Compound	Symmetry	Method	Remark	Result
Mg2InSbN4	Pmn21	r2SCAN+D3(BJ)	doubtful: it includes the strain energy of another functional's geometry	heat of formation -0.49 eV per atom
CaRuNiO<sub>6</sub>	P312, No. 149	PBEsol	-	bulk modulus K 111 GPa